DFT results

We ran r2SCAN+U on CrTiSbO₆ (space group P4₂nm) (at 300 kelvin) and found that its κL,a is 21 W m-1 K-1, its phonon thermal conductivity along b is 21 W m-1 K-1 and its lattice thermal conductivity along [001] is 24 W m-1 K-1. We ran r2SCAN+rVV10 on PrYbSe₃ (space group Cmcm) (at 300 kelvin) and found that its κL,a is 3.4 W m-1 K-1, its phonon thermal conductivity along b is 1.5 W m-1 K-1 and its lattice thermal conductivity along [001] is 1.7 W m-1 K-1.